First-principles data

DFT-PBEsol gives CsFeMnO6 (P-31c) (remark: not the ground state) a magnetic moment of 0.39 μB/atom.
PBEsol+SOC gives CN2O2Sm2 (P-3m1) a magnetic moment of 1.42 μB/atom.
DD-r2SCANH gives C10H2CuF12O4 (P-1) (at 3 GPa) a magnetic moment of 0.03 μB/atom.
DFT-HSE06 gives ScCu2Co (P4/mmm) (on the lattice of ScIr2Co) a magnetic moment of 0.28 μB/atom.
DFT (LDA) gives GaMn3Se8V (R3m) a magnetic moment of 0.39 μB/atom.
PBEsol+SOC gives NiP2U (P4/nmm) (+1.5% biaxial strain in the (001) plane, other dimensions held) a magnetic moment of 0.23 μB/atom.
DFT-PBEsol gives Fe2IrPt3Rh3 (Cm) (remark: not the ground state) a magnetic moment of 0.70 μB/atom.
DFT-PBEsol gives Ce2CuGa3Pd4 (P-4m2) a magnetic moment of 0.14 μB/atom.
DFT-HSE06 gives PtSbU (P6_3/mmc) a magnetic moment of 0.92 μB/atom.
DFT-HSE06 predicts that Ca2CoNi3 (C2/m) (+3.6% uniaxial strain along [010], other dimensions held) has a magnetic moment of 0.09 μB/atom.
PBEsol+SOC predicts that S2Se2VZr (C2/m) has a magnetic moment of 0.18 μB/atom.
DFT-HSE06 predicts that Mn7Co (R-3m) has a magnetic moment of 3.85 μB/atom.
GAM gives Ag2F6U (P-62m) a magnetic moment of 0.22 μB/atom.
DFT-HSE06 predicts that Ni8Zn (I4/mmm) has a magnetic moment of 0.62 μB/atom.
DFT-PBEsol predicts that NbMnAl (P63/mmc) has a magnetic moment of 0.67 μB/atom.
DFT-r2SCAN gives CsPrS2 (R-3m) a magnetic moment of 0.50 μB/atom.
PBEsol+SOC predicts that MnOsTa2 (P4/mmm) has a magnetic moment of 0.06 μB/atom.
DFT-r2SCAN predicts that Fe3NiPt2 (C2/m) (at 9 GPa) has a magnetic moment of 1.69 μB/atom.
DFT-HSE06 gives CrCo2Te4 (C2/m) (on the lattice of CrRh2Te4) a magnetic moment of 0.64 μB/atom.
DFT-r2SCAN predicts that Mn3Mo (Cmcm) has a magnetic moment of 0.72 μB/atom.
optPBE-vdW gives Rh3Co2 (R-3m) a magnetic moment of 0.74 μB/atom.
DFT-PBEsol predicts that cerium fluorosulfide (P6_3/mmc) has a magnetic moment of 0.33 μB/atom.
DFT-HSE06 predicts that Au2V (Cmcm) (-0.5% biaxial strain in the (001) plane) has a magnetic moment of 0.00 μB/atom.
DFT-r2SCAN predicts that Co2Ru5 (C2/m) (spins 120° spiral) has a magnetic moment of 0.00 μB/atom.
PBEsol+U+SOC predicts that AlGdH6 (R-3m) has a magnetic moment of 0.87 μB/atom.
DFT-PBEsol gives Cu2In3Ti3 (P-62m) (-0.8% biaxial strain in the (0001) plane) a magnetic moment of 0.05 μB/atom.
DFT-PBEsol gives C2Co6GaMg (Fm-3m) (-1.5% uniaxial strain along [111]) a magnetic moment of 0.09 μB/atom.
DFT-r2SCAN predicts that MoO5P (C2/c) has a magnetic moment of 0.14 μB/atom.
DFT-PBEsol predicts that Gd2Pd6In (P-3m1) (-0.75% uniaxial strain along [0001]) has a magnetic moment of 1.57 μB/atom.
r2SCAN+rVV10 gives Re2S7SeSn2 (P3m1) a magnetic moment of 0.44 μB/atom.
PBE+U gives F9FeMn2 (C2/c) a magnetic moment of 1.08 μB/atom.
mBEEF predicts that AlCo8Ir4TaTi2 (Fmm2) has a magnetic moment of 0.68 μB/atom.